Simulation summary

Formula  System  Method  Remark  Log10 of the net rate per site in s⁻¹, ignoring competing reactions (150 °C)  Log10 of the net rate per site in s⁻¹, ignoring competing reactions (250 °C)  Log10 of the net rate per site in s⁻¹, ignoring competing reactions (350 °C)
a-Si<sub>3</sub>N<sub>4</sub> slab terminated by NH<sub>2</sub> (4.3 nm⁻²) and NH (4.3 nm⁻²)  reaction [C2H3O2]* + Hf(NMe2)4 → NMe2* + [C2H3O2]Hf(NMe2)3 (Hf(NMe2)4 = tetrakis(dimethylamido)hafnium) at a full inhibitor layer of acetic acid (bound by AcOH + NH2* → C2H3O2* + NH3; 4.3 per nm²), less one molecule per cell,, 1.16 nm² cell, gas at 10 Pa  transition-state theory on HSE06-D3(BJ)//r2SCAN+rVV10  not checked against measurements; from a constrained structure, not a true saddle; its edge-sharing tetrahedra may be unusually reactive; one patch of a glass that a learned potential made; the separated products may be too high; the slab has a lower form; with estimated vibrations  -11.1  -9.9  -9.1